DFT results

HSE06-D3(BJ) on r2SCAN+rVV10 geometries gives monolayer GaSe-type AlSe on a polar monolayer of CuInP2Se6 (√3×√3 on 1×1 cells, rotated by 30°, the polar layer strained to fit, as the polar layer's dipole switches from away from GaSe-type AlSe to toward it) (remark: not checked against measurements) a change in the electrostatic potential step ΔV (vacuum above minus vacuum below) of 0.710 V.